DFT results

[DFT (r2SCAN)] Ga2O3 in the amorphous phase, Ga atom (bonded to 4 O; 3.20 Å from the defect) at interstitial H (charge +1; as a hydroxyl; nearest metals Ga at 2.5 Å, Ga at 2.5 Å, Ga at 2.8 Å, Ga at 2.9 Å and Ga at 3.2 Å) (remark: such values missed their lab check; a learned potential made the glass; includes a lasting rearrangement of the glass): ⁷¹Ga quadrupolar coupling constant C_Q = -13.5 MHz, electric-field-gradient (EFG) asymmetry η = 0.75
[r2SCAN with semicore states] amorphous oxide of In and Ga in the atomic ratio 1:5, Ga atom (bonded to 5 O at 1.91 to 1.98 Å), defect-free, quenched sample 5 (remark: such values missed their lab check; a learned potential made the glass): ⁷¹Ga quadrupolar coupling constant C_Q = 18.1 MHz
[LAK on r2SCAN geometries] amorphous 1:3:6 indium-gallium-zinc oxide, Ga atom (bonded to 4 O; 2.43 Å from the defect) at interstitial H (charge -1; as a hydroxyl; nearest metals Zn at 2.4 Å, Ga at 2.4 Å, Ga at 2.6 Å, Ga at 2.8 Å and Zn at 3.1 Å) (remark: such values missed their lab check; a learned potential made the glass; metals trap two of the electrons, and in HSE06 such forms are almost never as stable as charge +1): ⁷¹Ga quadrupolar coupling constant C_Q = -25.8 MHz
[HSE06 on r2SCAN geometries] amorphous 1:3:2 indium-gallium-zinc oxide, Ga atom (bonded to 4 O; 3.68 Å from the defect) at interstitial H (charge +1; as a hydroxyl; nearest metals Ga at 2.4 Å, In at 2.6 Å, Ga at 2.7 Å, Zn at 2.9 Å and Ga at 3.2 Å) (remark: such values missed their lab check; a learned potential made the glass): ⁷¹Ga quadrupolar coupling constant C_Q = 23.0 MHz